First-principles data

TiO2(B) [C2/m], (110) surface, 7.2 Å film by r²SCAN → electron affinity (EA) 4.39 eV [experiment: TiO2 (phase not stated): electron affinity 4.8 eV (single crystal, (110) face, derived from measured work function minus bulk Fermi level depth, UPS and conductivity)]
Bi3SbTe6 [Pm, monoclinic], nanosheet, 1 ML by LDA → electron affinity (EA) 4.64 eV
Sc3P2 [P4/m, tetragonal], arsenic incorporated on the phosphorus sublattice (8-fold site), doped with 6.25% arsenic by GGA-PBEsol → electronic DOS in a window of about ±0.4 eV centered on the Fermi energy 0.836 states/eV per atom
WMoSe2Te2 [P3m1], Bi substituting for W, under +2.25% of biaxial strain in the (0001) plane, 1 in 4 by r²SCAN+rVV10 (remark: doubtful: it includes the strain energy of another functional's geometry) → substitutional energy 3.89 eV